Simulation summary

[r2SCAN meta-GGA] RbMgZnF6 (space group Imma): first-neighbor distance r(Zn–F) = 1.90 Å, first-neighbor distance r(Mg–F) = 1.93 Å, first-neighbor distance r(Rb–F) = 2.96 Å
[r2SCAN+rVV10] Tl2Hg2UI6 (space group C2/m): magnetic moment = 0.0 μB/atom
[r2SCAN meta-GGA] YCoSn (space group C2/m): EFG tensor eigenvalue V_zz for Sn = -16.3 ×10²¹ V/m², Sn-site field-gradient asymmetry parameter = 0.99
[r2SCAN+rVV10] triclinic C9H7IN2O (space group P-1): first-neighbor distance r(H–N) = 1.02 Å, first-neighbor distance r(C–H) = 1.08 Å, first-neighbor distance r(C–N) = 1.16 Å, first-neighbor distance r(C–O) = 1.22 Å, shortest C–C bond length = 1.38 Å, first-neighbor distance r(C–I) = 2.10 Å
[r2SCAN meta-GGA] Sc3HfNi8 (space group R3m): ε_2^inter(0.5 eV) = 92, ε_2^inter(0.75 eV) = 69, ε_2^inter(1 eV) = 37, ε_2^inter(1.25 eV) = 41, ε_2^inter(1.5 eV) = 53, ε_2^inter(2 eV) = 19
[r2SCAN meta-GGA] triclinic AmSi2O2N2 (space group P1): mean Bader basin volume V_Bader of Am = 22.1 Å³, mean Bader basin volume V_Bader of Si = 3.0 Å³, mean Bader basin volume V_Bader of O = 15.3 Å³, mean Bader basin volume V_Bader of N = 16.0 Å³
[r2SCAN+rVV10] orthorhombic TaWS4 (space group Amm2): N(E_F) including spin-orbit coupling = 0.35 per eV per atom, E_coh (SOC) = 5.73 eV/atom
[r2SCAN meta-GGA] orthorhombic YAlTiO5 (space group Pbam): elastic stiffness constant C44 = 95.4 GPa, elastic stiffness constant C55 = 92.4 GPa, elastic stiffness constant C66 = 96.2 GPa
[r2SCAN meta-GGA] tetragonal ZrIn2 (space group I41/amd): shortest In–In bond length = 2.99 Å, first-neighbor distance r(Zr–In) = 3.04 Å
[r2SCAN meta-GGA] La3ZnGa (space group Cmcm): Fermi-level density of states = 0.69 per eV per atom
[r2SCAN meta-GGA] tetragonal Sc2HfAs3 (space group I4/mmm): ε_2^inter(3 eV) = 12, ε_2^inter(5 eV) = 11
[HSE06 hybrid DFT] monoclinic BiCdS2Br (space group C2/m): computed band gap = 2.6 eV
[HSE06 hybrid DFT] CePuH4 (space group P4/mmm): computed band gap = 0.0 eV
[r2SCAN+rVV10] C24H22CuN4O4 (space group P-1): EFG tensor eigenvalue V_zz for Cu = -6.89 ×10²¹ V/m², Cu-site field-gradient asymmetry parameter = 0.46, Cu quadrupolar coupling constant C_Q (absolute value) = 36.6 MHz, highest-frequency Cu NQR line = 19.0 MHz
[HSE06 hybrid DFT] tetragonal Ca2NiAsN (space group P4/mmm): computed band gap = 0.0 eV
[r2SCAN meta-GGA] rhombohedral Ag2Al5 (space group R-3m): reflectance trough wavelength = 530 nm, reflectivity at the dip = 78 %
[r2SCAN meta-GGA] rhombohedral CaU2O7 (space group R-3m): electron effective mass in the ab plane = 2.7 m₀
[r2SCAN meta-GGA] tetragonal Ti2Fe3 (space group I4/mmm): ε_2^inter(0.5 eV) = 54, ε_2^inter(0.75 eV) = 43, ε_2^inter(1 eV) = 33, ε_2^inter(1.25 eV) = 31, ε_2^inter(1.5 eV) = 27, ε_2^inter(2 eV) = 20
[r2SCAN+U] trigonal Rb3Hg2NiF9 (space group P-3m1): first-neighbor distance r(Ni–F) = 2.01 Å, first-neighbor distance r(Hg–F) = 2.27 Å, first-neighbor distance r(Rb–F) = 3.08 Å
[r2SCAN+U shifted to the HSE06 gap] triclinic V6O7F5 (space group P1): refractive index in the long-wavelength limit = 2.53, ion-clamped dielectric constant = 6.41, 589 nm refractive index = 3.11, zero-frequency electronic birefringence Δn(0) = 0.210, birefringence at a wavelength of 589 nm = 0.466, E_onset (direct absorption, α = 1/μm) = 1.68 eV
[r2SCAN meta-GGA] cubic Ca4Rh7Bi6 (space group Im-3m): mean Bader basin volume V_Bader of Ca = 13.1 Å³, mean Bader basin volume V_Bader of Rh = 21.4 Å³, mean Bader basin volume V_Bader of Bi = 25.9 Å³
[r2SCAN meta-GGA] orthorhombic BaY3Ru (space group Pmma): Fermi-level density of states = 0.76 per eV per atom
[r2SCAN meta-GGA] LaFe2GeSi (space group I4mm): EFG tensor eigenvalue V_zz for La = -2.71 ×10²¹ V/m², La-site field-gradient asymmetry parameter = 0.00, La quadrupolar coupling constant C_Q (absolute value) = 13.5 MHz, highest-frequency La NQR line = 2.90 MHz, EFG tensor eigenvalue V_zz for Fe = -1.81 ×10²¹ V/m², Fe-site field-gradient asymmetry parameter = 0.82
[r2SCAN meta-GGA] ZrTi2Nb2 (space group P2/c): PDOS(E_F) of zirconium 4d orbitals per eV per atom of Zr = 0.99, PDOS(E_F) of titanium 3d orbitals per eV per atom of Ti = 1.43, PDOS(E_F) of niobium 4d orbitals per eV per atom of Nb = 0.90
[r2SCAN+rVV10] orthorhombic NbRhS4 (space group Pmn21): elastic stiffness constant C44 = 4.3 GPa, elastic stiffness constant C55 = 16.8 GPa, elastic stiffness constant C66 = 49.5 GPa
[r2SCAN+U] AlVWO6 (space group P-31c): energy above hull (E_hull) = 84 meV/atom, calculated density = 6.50 g cm⁻³
[r2SCAN+rVV10 shifted to the HSE06 gap] monoclinic K2PbS2 (space group P21/c): computed onset–gap separation (E_onset − E_gap) = 0.50 eV, E_onset (direct absorption, α = 10/μm) = 3.00 eV, direct contribution to the absorption coefficient at 589 nm = 0.047 per μm, ideal solar conversion efficiency of a 0.5 micron thick PV cell without phonon-assisted absorption = 11.0 %
[r2SCAN meta-GGA] rhombohedral Sr2Cu6Al3 (space group R-3c): lightness in the CIE L*a*b* color space = 83, colour parameter a* = -3, CIELAB b* = 12, C* = 12
[r2SCAN meta-GGA] tetragonal Pd2CuAl (space group P4/mmm): average net Bader charge per Pd atom = -1.05 e, average net Bader charge per Cu atom = 0.15 e, average net Bader charge per Al atom = 1.95 e
[r2SCAN+rVV10] monoclinic Sn4AsTe2S (space group P2/m): ΔH_f = -0.2 eV/atom
[r2SCAN shifted to the HSE06 gap] orthorhombic BiCuPdS3 (space group P212121): computed onset–gap separation (E_onset − E_gap) = 0.13 eV, E_onset (direct absorption, α = 10/μm) = 1.60 eV, direct contribution to the absorption coefficient at 589 nm = 42 per μm, ideal solar conversion efficiency of a 0.5 micron thick PV cell without phonon-assisted absorption = 29.8 %
[r2SCAN meta-GGA] tetragonal SrMnNiP2 (space group I-4m2): saturation magnetisation μ_0M_s = 0.39 T, spin polarisation P(E_F) = 99 %